Simulation summary

crystal	symmetry	method	atomic volume [Å^3/atom]
CdHg4SeTe4	R3m	DFT (PBEsol)	33.3